Crystal, Symmetry, Method, Remark, Result
Bi3Pt2Te, P-3m1, r2SCAN+rVV10, -, width of hyperbolic range 0.00 eV; mean interband ε2 from 800 to 2500 nm 47
Ni6TaZr, P-6m2, DFT-r2SCAN, "metallic, and in good metals electrons carry most of the heat", bulk over shear modulus 2.41; longitudinal sound speed 5.67 km/s; transverse sound speed 2.93 km/s; mean sound speed 3.28 km/s; Debye temperature 423 K; minimum lattice thermal conductivity 1.2 W/(m K)
V6PtGe, Pm-3, DFT-r2SCAN, "With all its spins parallel, the crystal lies 2.5 meV per spin above this order in r2SCAN, which is far less than in the model. So its spins don't follow the model, and none of these values can be relied on", Curie Weiss temperature -35 K
ordered Hf0.5Ti0.5Pt3, P4/mmm, DFT-r2SCAN, -, nearest neighbours (Pt–Pt) 2.77 Å; nearest neighbours (Ti–Pt) 2.77 Å; nearest neighbours (Hf–Pt) 2.80 Å
BiCSc4Sn, Cmcm, DFT-r2SCAN, -, plasma frequency 2.11 eV; rms Fermi velocity 2.24 ×10⁵ m/s; resistivity times mean free path 27.1 ×10⁻¹⁶ Ω m²; lowest plasma frequency 2.05 eV; highest plasma frequency 2.17 eV; resistivity times mean free path along best axis 26.9 ×10⁻¹⁶ Ω m²
La2Ni3Si5, Ibam, DFT-r2SCAN, -, plasma frequency 3.19 eV; rms Fermi velocity 4.58 ×10⁵ m/s; resistivity times mean free path 24.0 ×10⁻¹⁶ Ω m²; lowest plasma frequency 2.40 eV; highest plasma frequency 3.63 eV; resistivity times mean free path along best axis 19.1 ×10⁻¹⁶ Ω m²
Pd9Sb2Ta, P4/mmm, DFT-r2SCAN, -, mean interband ε2 from 800 to 2500 nm 37
ordered V3Sn0.5Si0.5, Pm-3, DFT-r2SCAN, -, permittivity at 633 nm (ε1) -3.2; permittivity at 633 nm (ε2) 29
Ba2Ga3Ge4Zn, P-4m2, DFT-r2SCAN, -, "electrons per atom (filled shells, Ga 4p) 2.2; band centre from the Fermi level (filled shells, Ga 4p) -4.33 eV; electrons per atom (filled shells, Ge 4s) 1.5; band centre from the Fermi level (filled shells, Ge 4s) -8.51 eV; electrons per atom (filled shells, Ge 4p) 3.1; band centre from the Fermi level (filled shells, Ge 4p) -3.12 eV"
Ba2Sn3Zn5, Ibam, DFT-r2SCAN, -, nearest neighbours (Zn–Zn) 2.63 Å; nearest neighbours (Zn–Sn) 2.74 Å; nearest neighbours (Ba–Zn) 3.48 Å
barium digermanide (BaGe2), Pnma, DFT-r2SCAN, -, mean Bader basin volume (Ba) 29.3 Å³; mean Bader basin volume (Ge) 31.3 Å³
O8Sn3Sr2, P6_3mc, DFT-r2SCAN, -, formation energy -2.21 eV/atom